DFT results

HSE06 gives a (010)-oriented surface of Sr₂ScZrO₆ [P2₁/c, #14] (5.8 Å thick film) (remark: doubtful: it includes the strain energy of another functional's geometry) a surface energy σ of 1.03 J m-2.

r2SCAN predicts that BaRh₃Zn₂ [P6/mmm, #191] has an electronic density of states near the Fermi level (within about 0.4 eV) of 1.003 states/eV per atom, a G_Hill of 48.75 GPa, a VRH Young's modulus of 128.6 GPa, an elastic constant C11 of 169.3 GPa, an elastic constant C12 of 85.87 GPa and an elastic constant C13 of 87.96 GPa.

r2SCAN-L gives AgCu₂TiS₄ [I-42m, #121] an electronic density of states near the Fermi level (within about 0.4 eV) of 0.681 states/eV per atom.

PBEsol predicts that a neutral vacancy on the Ni sublattice (site 1 of 2) in TaNi₆Ga [P-6m2, #187] (24-atom cell, μi = μi(pure element)) has a formation enthalpy of 1.77 eV.

HSE06 gives a (110)-oriented surface of Ti₈C₂N₃ [C2/m, #12] (5.1 Å thick film) a computed band-gap energy of 0.00 eV.

PBEsol gives a film, in (110) orientation, of CaLa (around 10 Å thick, {100} surface in the parent cubic setting, substitutional Ba on the outermost Ca sites) a mean distance to the closest neighbouring atom of 3.516 angstrom, a z_max − z_min of the atomic positions of 9.322 angstrom and a nearest-neighbour separation between a substitutional atom and the host film of 3.816 angstrom.

r2SCAN gives a neutral K vacancy (8-fold site) in K4MnBr6 [R-3c] (44-atom cell) a net spin magnetic moment per cell of 19 μ_B and a largest single-site spin moment (m_max) of 4.487 μ_B.

PET-OMat-S (machine-learned potential) gives SrCuInSe₃ [Cmcm, #63] an elastic Debye temperature θD of 153.9 K.

N12 predicts that Zr2In [Cmcm] has an atomic volume of 21.9 Å^3/atom.

When Ir (phase not stated) is measured, the work function is 5.4 eV (zero-temperature intercept of linear fit in T). PBEsol gives a (0001)-oriented surface of iridium [P6₃/mmc, #194] (6.6 Å thick film) an electron work function of 5.80 eV.

r2SCAN+D3(BJ) predicts that P substituting for Sb in a sheet of SbBO₃ (1/6 substitution) (remark: doubtful) has an ionization energy of 6.13 eV.

HSE06 predicts that a (100)-oriented surface of TaNi₄Ga [C2/m, #12] (6.4 Å thick film) (remark: doubtful: it includes the strain energy of another functional's geometry) has a surface energy σ of 1.94 J m-2.

PET-OMat-S (machine-learned potential) predicts that Ta₆Mo₅Co [Immm, #71] has an atomic volume of 16.5 Å^3/atom.

MACE-MPA-0 (machine-learned potential) predicts that Ca₂LaYGa₄SiGe₃ [Cm, #8] has a G_Hill of 38.34 GPa, a VRH Young's modulus of 94.28 GPa, a frequency of the highest optical mode at Γ in the computed cell of 306.5 1/cm, a ΔE_mix vs. C2/m Ca₂LaYGa₄Si₄ and C2/m Ca₂LaYGa₄Ge₄ of -1.083 meV atom⁻¹, a Voigt-Reuss-Hill Poisson ratio ν_VRH of 0.230 and an isotropic aggregate VP of 4.633 km s⁻¹.

r2SCAN+rVV10 gives a (110)-oriented surface of Ba₂Nb₂O₇ [C2/m, #12] (18.6 Å thick film) a surface energy σ of 0.58 J m-2.

r2SCAN+rVV10 predicts that Sc₂N [R-3m, #166] has an electronic density of states near the Fermi level (within about 0.4 eV) of 0.732 states/eV per atom.

PET-OMat-S (machine-learned potential) predicts that Pt substituting for Co (12-fold site) in YCo₉Si₂ [I4₁/amd, #141] (1/18 substitution) has a ΔE_sub of -0.63 eV.

PBEsol predicts that the neutral C interstitial in ScPtZn [P31m, #157] (27-atom cell, μi = μi(pure element)) has a formation enthalpy of 1.56 eV.

vdW-DF-cx gives Mg substituting for Ge in Hf₃Ge₂ [P4/mbm, #127] (1/12 substitution) (remark: doubtful: it includes the strain energy of another functional's geometry) a ΔE_sub of 2.87 eV.

DD-r2SCANH predicts that Zn substituting for Ga in Ga₂Si₂O₇ [C2/m, #12] (1/8 substitution) has a computed width of the largest electronic gap close to EF of 5.807 eV, a computed HOMO-LUMO energy gap ΔEHL of 0.764 eV, a net spin magnetic moment per cell of 1 μ_B and a largest single-site spin moment (m_max) of 0.237 μ_B.

PBEsol predicts that a (11-20)-oriented surface of Y₂PTe [P6₃/mmc, #194] (10.1 Å thick film) has an electron work function of 3.37 eV.

r2SCAN+D3(BJ) gives a neutral Cu antisite on the Ru site in Ru₂CuO₆ [P4₂/mnm, #136] (36-atom cell, μi = μi(pure element)) a formation enthalpy of 2.78 eV.

HSE06 gives As substituting for Se (3-fold site) in BaSiSe3 [C2/m] (16.7% As) a computed width of the largest electronic gap close to EF of 1.831 eV and a computed HOMO-LUMO energy gap ΔEHL of 0.000 eV.

PBEsol gives a (010)-oriented surface of Hf₃ZrC₂N₂ [C2/m, #12] (8.1 Å thick film) an electronic density of states near the Fermi level (within about 0.2 eV) of 0.327 states/eV per atom.

HSE06 gives Mg2HgZnSe4 [I-42m] a directional harmonic mean hole mass ⟨1/mh*⟩⁻¹ of 0.362 mₑ.

PET-OMat-S (machine-learned potential) predicts that Y substituting for Pt in PtCu₃ [Pm-3m, #221] (1/8 substitution) has a ΔE_sub of 0.61 eV.

PET-MAD-S 1.6 (machine-learned potential) predicts that Pd₈Te [I4/mmm, #139] (remark: without LO-TO splitting) has a top zone-centre optical mode of 178 1/cm.

PBEsol predicts that BaCaCuO₃ [P-1, #2] has an electronic density of states near the Fermi level (within about 0.4 eV) of 0.124 states/eV per atom.

LDA predicts that Ga substituting for Sn in Li₂Sn₂Se₃ [P-1, #2] (1/10 substitution) (remark: doubtful: it includes the strain energy of another functional's geometry) has a ΔE_sub of 0.61 eV.

PBEsol predicts that Sc substituting for Hf in Hf₂TiInC [P2/m, #10] (1/12 substitution) (remark: doubtful: it relaxed to a cell whose proportions differ from the given one's by over 8%) has a ΔE_sub of -0.41 eV.

r2SCAN predicts that a (100)-oriented surface of ThRh₂B₂C [I4/mmm, #139] (7.7 Å thick film) has an electron work function of 4.14 eV.

PBEsol gives a (100)-oriented surface of ThAu₂Si₂ [I4/mmm, #139] (4.3 Å thick film) a computed band-gap energy of 0.00 eV.